DFT results

1. orthorhombic LuIrGe [Pnma, no. 62], r2SCAN structure, axes b < a < c: r2SCAN + spin-orbit coupling ballistic conductance per area (across the (001) plane) 0.193 ×10¹⁵ S/m², ballistic conductance per area (across the (100) plane) 0.161 ×10¹⁵ S/m², ballistic conductance per area (across the (010) plane) 0.218 ×10¹⁵ S/m², ballistic conductance per area (across the (110) plane) 0.206 ×10¹⁵ S/m², ballistic conductance per area (across the (101) plane) 0.190 ×10¹⁵ S/m², ballistic conductance per area (across the (011) plane) 0.225 ×10¹⁵ S/m²
2. Si0.5Ge0.5(100)-(2×1), with one H on each dimer atom, band of the symmetric C-H stretch of CH3 bonded to Si (3 modes per cell) at the reacting site after the step Si-H* + SiMe3(NMe2) → Si-SiMe3* + HNMe2, 1.2 nm² cell: PBEsol (remark: one random arrangement of the alloy; the product may have lower forms) mean length of the stretching bonds 1.104 Å
3. aqueous conversion of [TiF4(H2O)2]⁻ (octahedral, doublet) to [TiF4(H2O)]⁻ (trigonal bipyramidal, doublet), balanced by liquid water: ωB97M-V/SMD//B3LYP-D4 with no outer waters (remark: not checked against measurements) standard Gibbs energy change at 25 °C 13.4 kJ/mol
4. gas-phase electron-impact dissociative ionization Co(NO) + e⁻ → Co⁺ + NO + 2e⁻: B2GP-PLYP-D3(BJ)//ωB97X-D3(BJ) (remark: not checked against measurements; a ground state's spin is unsure; lacks the spin-orbit correction) thermochemical threshold energy at 0 K 7.97 eV
5. clean platinum (111) surface, reaction [C2H3O2]* + HfCl4 → Cl* + [C2H3O2]HfCl3* at a full inhibitor layer of acetic acid (bound by AcOH → C2H3O2* + ½ H2; 7.2 per nm²), 1.67 nm² cell: r2SCAN+rVV10 (remark: not checked against measurements; includes a rearrangement of the surface) reaction energy (from the separated reactants to the adsorbed products) -1.58 eV
6. Mg in place of one Al atom in the top plane of the Al-terminated Al3Ta(110) surface: rev-vdW-DF2 height of Mg above the clean surface's top atoms 0.38 Å, displacement of Mg from the lattice site 0.38 Å, distance from Mg to the nearest Al 2.79 Å, distance from Mg to the nearest Ta 3.05 Å, Bader charge of Mg 1.27 e, largest displacement of a host atom 0.11 Å
7. α-quartz SiO2 [P3221, no. 154], tellurium substituting for oxygen, net spin 1 μB at charge +1 and 0 μB at charge 0: HSE06 (remark: such barriers missed their lab check, and real ones can be far lower) classical capture barrier from the configuration-coordinate curves (hole capture at charge 0) 1.11 eV, Marcus capture barrier (hole capture at charge 0) 0.99 eV
8. CH3CH(CH3)NCH2 adsorbed on the Al/Co termination of CoAl(110): rev-vdW-DF2 zero-point energy change on adsorption -0.01 eV, net Bader charge on the adsorbate -0.93 e, work function change on adsorption (one adsorbate per 0.91 nm²) -0.93 eV, highest harmonic wavenumber of the adsorbate 3018 cm-1
9. gaseous Nb(NtBu)Cl2, name: (tert-butylimido)dichloroniobium: ωB97X-D3(BJ) zero-point energy 3.526 eV
10. N-substituted o-Hf0.5Zr0.5O2 (Pca2₁, polar) with N on 6.25% of anion sites and compensating vacancies on 3.12% of O sites, stress-free, one quasi-random Hf16Zr16O58N4 cell: LDA (remark: not checked against measurements; the polar phase is strongly distorted) mean optical permittivity 5.55
11. CF2 adsorbate on the Ti-terminated face of bare TiN(111), coverage 1.08 per nm², intact: rev-vdW-DF2 (remark: the same calculation in r2SCAN+rVV10 missed its lab check; at best metastable, as a reacted form is lower in r2SCAN+rVV10) adsorption energy (negative if bound) -3.29 eV
12. polar orthorhombic ZrO2 (space group Pca2_1) with 6.25% of the cations replaced by Y and 6.25% by Ta, stress-free, one quasi-random Zr28Y2Ta2O64 cell: r2SCAN (remark: not checked against measurements) lattice constant a 5.290 Å, lattice constant b 5.080 Å, lattice constant c 5.105 Å
13. fluorine-passivated Si(100)-2×1 surface with a single F on every dimer atom, O atom (bonded to 2 Si of the surface) of reacted N2O (split into N2 (with no bond to the surface) and O (on Si)), coverage 0.85 per nm²: PBEsol ΔSCF on r2SCAN+rVV10 geometries (remark: other products may be lower) core-level O 1s binding energy (from the vacuum level of the adsorbate-free surface, calibrated to one measured line) 537.83 eV
14. the aqueous cleavage of the Ge-O bond of GeCl3-OGeH3 (a cluster model of GeO2) by HF with H3O⁺, 3 further explicit waters, etchant at 1 mol/L, its parts already together, associative path: ωB97M-V/SMD//B3LYP-D4 (remark: this method missed its lab check) Gibbs energy of the reactant complex relative to the separated reactants (25 °C) 33.6 kJ/mol, Gibbs energy of the first transition state relative to the separated reactants (Ge-F forms and H transfer, 25 °C) 47.3 kJ/mol, Gibbs energy of the first intermediate relative to the separated reactants (adduct, 25 °C) 33.9 kJ/mol, Gibbs energy of the second intermediate relative to the separated reactants (adduct, 25 °C) 29.9 kJ/mol, Gibbs energy of the third transition state relative to the separated reactants (Ge-O forms and H transfer, 25 °C) 35.0 kJ/mol, Gibbs energy of the third intermediate relative to the separated reactants (adduct, 25 °C) 25.8 kJ/mol
15. GaAs(110) (clean surface), C atom (in C2H5; bonded to 3 H and C) of reacted ZnEt2 (split into C2H5Zn (on As) and C2H5 (on Ga)), coverage 0.74 per nm²: HSE06 ΔSCF on r2SCAN+rVV10 geometries (remark: its lab check passed, but had no case like this; other products may be lower) core-level C 1s binding energy (from the vacuum level of the adsorbate-free surface, calibrated to one measured line) 289.28 eV
16. gaseous Rh(PF3)3, name: tris(trifluorophosphine)rhodium: ωB97X-D3(BJ) zero-point energy 0.863 eV
17. Cl on O's site in amorphous In2O3, at an O site originally bonded to In at 2.09 Å, In at 2.14 Å, In at 2.17 Å: DD-PBE0 (remark: a learned potential made the glass; not checked against measurements; one site in one model) reaction energy of filling the O vacancy (negative if favourable) (from ½Cl2, charge +2 when empty and +1 when filled, Fermi level at the conduction band minimum) -1.00 eV
18. hexagonal La2O3, chlorine in an interstitial position: r2SCAN (remark: the spin is unsure; a lower state may be missing; the guest may have taken a host atom's site; this charge state isn't settled) local moment on the Cl atom (charge +2, in its PAW sphere) 0.00 μB, local moment on the Cl atom (charge 0, in its PAW sphere) 0.01 μB
19. substitutional B on the Ti site 1.0 Å below the Si-terminated C49-TiSi2(021) surface, axes a < c < b, B relaxes off the site: RPBE on rescaled rev-vdW-DF2 geometries (remark: the same calculation in rev-vdW-DF2 missed its lab check on pure metals; the real surface would probably be partly covered by its own adatoms; a host atom moved far off its site; metastable, as a structure with a displaced host atom lies lower) substitution energy (B taken from gaseous BH3 minus 3/2 H2, Ti returned to solid Ti) 2.21 eV
20. Si2H6(ads) on freestanding ML-MoS2, coverage 0.72 per nm², intact: HSE06-D3//r2SCAN+rVV10 (remark: not checked against measurements) adsorption energy (negative if bound) -0.51 eV
21. Al0.25Ga0.75N(0001) with an overlayer of Al2O3, Al atom (bonded to 4 O at 1.81 to 1.95 Å and 1 N at 1.95 Å; 1.0 Å into the amorphous Al2O3 from the interface at the N face (000-1) of Al0.25Ga0.75N) in a stack: PBEsol ΔSCF on HSE06 geometries (remark: atoms' shifts narrowly missed their lab check; one small model of the interface; the glass has partly ordered; the frozen core made Al's shifts 12% off in test molecules; includes this model's interface dipole) core-level Al 2p binding-energy shift (relative to the mean line inside the Al0.25Ga0.75N) 1.20 eV, initial-state part of the Al 2p shift (relative to the mean line inside the Al0.25Ga0.75N) 0.74 eV, final-state (screening) part of the Al 2p shift (relative to the mean line inside the Al0.25Ga0.75N) 0.46 eV
22. non-crystalline InGaZnO4, In atom (neighbours O at 2.07, 2.10, 2.13, 2.20, 2.28 and 2.62 Å; nearest metal Zn at 3.02 Å; 5.27 Å from the defect) at an O vacancy (charge +1; the missing O was bonded to 1 In, 1 Ga and 1 Zn; nearest metals Zn at 1.9 Å, Ga at 2.0 Å, In at 2.6 Å, Ga at 2.6 Å and In at 2.9 Å): r2SCAN (remark: not checked against measurements; a learned potential made the glass; it may ionize in a larger cell; this method's Ga and In couplings were 30 to 70% too small in two measured radicals; the isotropic part lacks core polarization; this form is never the stable one in HSE06) isotropic ¹¹⁵In hyperfine coupling 154 MHz, principal ¹¹⁵In hyperfine value (smallest in size) 152 MHz, principal ¹¹⁵In hyperfine value (middle in size) 152 MHz, principal ¹¹⁵In hyperfine value (largest in size) 160 MHz
23. clean ruthenium (0001) surface, diethyl disulfide adsorbed, 1.01 nm² cell: transition-state theory on optB88-vdW//r2SCAN+rVV10 (remark: not checked against measurements) Arrhenius activation energy of molecular desorption (250 °C) 0.74 eV, log10 of the rate constant of molecular desorption in s⁻¹ (150 °C) 7.9, log10 of the rate constant of molecular desorption in s⁻¹ (250 °C) 9.6, log10 of the rate constant of molecular desorption in s⁻¹ (350 °C) 10.7, log10 of the rate constant of molecular desorption in s⁻¹ (450 °C) 11.5
24. antipolar orthorhombic HfO2 (space group Pbca) in which zirconium substitutes for 25% of the cations by filling consecutive cation layers one at a time (layers normal to b of the polar phase), stress-free, Hf24Zr8O64 cell: HSE06 on r2SCAN+rVV10 geometries calculated band gap (counting any defect levels) 5.8 eV